## r-Al₂Ti, palladium substitutional on aluminum (next to 8 Al and 4 Ti), 1-in-16 replacement
PBEsol results
substitutional energy: -0.83 eV

## Cu₈Ni₂RhRu [I4/mmm]
LDA results
electronic density of states near the Fermi level (within about 0.4 eV): 0.906 states/eV per atom
maximum spin magnetic moment on a single atom: 0.000 μ_B

## Ru₂VMg [P4/mmm]
TM results
electronic density of states near the Fermi level (within about 0.2 eV): 0.703 states/eV per atom
avg. Fermi velocity vF: 3.712 10⁵ m/s

## PdZr₂Hf [P4/mmm], nickel substitutional on palladium, 1-in-8 replacement
PET-OMat-S (machine-learned potential) results
substitutional energy: 0.74 eV

## Fe₈CrNb₃ [Cm], ruthenium substitutional on iron (site 1 of 4), 1-in-24 replacement
PBEsol results
remark: doubtful
cell length a: 8.149 Å
cell length b: 4.700 Å
unit cell dimension c: 8.173 Å
average bond length at the dopant site (6 nearest neighbors): 2.396 Å
relative change in mean atomic volume: 1.282 %

## HfScN₂ [P4/mmm], bismuth substitutional on hafnium, 1-in-8 replacement
HSE06 results
electronic density of states near the Fermi level (within about 0.4 eV): 0.178 states/eV per atom

## AlGa₃Pt₄Ca₂ [P4̄m2], neutral vacancy on the platinum sublattice (site 3 of 3), supercell of 30 atoms
rev-vdW-DF2 results
electronic density of states near the Fermi level (within about 0.4 eV): 0.432 states/eV per atom

## In₂Pt₃ [P6₃/mmc], beryllium substitutional on platinum, 1-in-24 replacement
r2SCAN results
remark: doubtful
substitutional energy: 0.54 eV

## zinc-blende tin carbide, neutral vacancy on the carbon sublattice, supercell of 32 atoms
r2SCAN results
remark: doubtful: the moment doesn't fit the electron count, so bands are partly filled on this k-mesh
cell spin magnetic moment: 0.666 μ_B
maximum spin magnetic moment on a single atom: 0.053 μ_B

## Mo₄SSe₆Te [P3m1], neutral interstitial tellurium, 48-atom supercell, elemental reference states
r2SCAN-L results
remark: doubtful: it includes the strain energy of another functional's geometry
E_f: 3.44 eV

## SnGa₂Ca [Pnma], bismuth substitutional on tin, 1-in-8 replacement
r2SCAN results
cell length a: 7.231 Å
cell length b: 4.662 Å
unit cell dimension c: 11.33 Å
average bond length at the dopant site (5 nearest neighbors): 2.924 Å
relative change in mean atomic volume: 0.985 %

## monoclinic ZrO2 [P21/c], Gd substituting for Zr, 1 in 8
PBEsol results
substitutional energy: 2.73 eV

## SnPbLa₂O₆ [R3]
HSE06 results
calculated electronic band gap: 3.79 eV

## Hf2RuZn [P4/mmm], (110) surface, 11.4 Å film
PET-MAD-S 1.6 (machine-learned potential) results
surface energy per unit area: 1.86 J/m^2

## Zn₂Au₂Pd [R3̄m], neutral vacancy on the gold sublattice, 35-atom supercell, elemental reference states
PBEsol results
E_f: 0.68 eV

## AgAlTe2 [I-42d], Rh substituting for Al, 1 in 8
r2SCAN results
cell length a: 6.340 Å
unit cell dimension c: 12.15 Å
average bond length at the dopant site (4 nearest neighbors): 2.593 Å
relative change in mean atomic volume: -0.676 %

## HfMgSb [Fmmm]
r2SCAN+rVV10 results
electronic density of states near the Fermi level (within about 0.4 eV): 0.423 states/eV per atom

## Al₆CuNi₂Rh₃ [C2/m], ruthenium substitutional on rhodium (site 1 of 2), 1-in-9 replacement
HSE06 results
electronic density of states near the Fermi level (within about 0.4 eV): 0.314 states/eV per atom

## zircon-type LuVO4 [I41/amd], Ru substituting for V, 1 in 6
HSE06 results
calculated occupied-unoccupied gap: 1.453 eV
cell spin magnetic moment: 1 μ_B
maximum spin magnetic moment on a single atom: 0.497 μ_B

## NiFe₂Mn [I4/mmm], (100) face, 5.2 Å thick film
r2SCAN results
remark: doubtful
vacuum work function: 4.48 eV

## Pt₃Se₄Te₂, neutral vacancy on the selenium sublattice (site 1 of 4) in a sheet, 27-atom supercell, elemental reference states
PBEsol results
E_f: 2.04 eV

## SrBa, (001)-oriented film, ~10 Å thick
PBEsol results
vacuum work function: 2.47 eV

## BaSi2 [Pnma]
OFR2 results
calculated largest spacing between adjacent energy levels near the Fermi level: 0.765 eV
calculated occupied-unoccupied gap: 0.765 eV
experiment: band gap 1.3 eV

## Ta5Mn4Fe [P4/mmm], (110) surface, 8.6 Å film
r2SCAN results
average nearest-neighbor distance: 2.614 Å
vertical distance between the film's topmost and bottommost nuclei: 6.561 Å
minimum interatomic distance: 2.552 Å